Computed values

Al4C2SSe (I-4, #82) (applied [100]–[001] shear of +3.6%) was studied in DD-PBE0, where its calculated band gap equals 2.31 eV.
Within HSE06, Mg5HgO6 (Amm2, #38) is found to have a calculated band gap of 1.43 eV.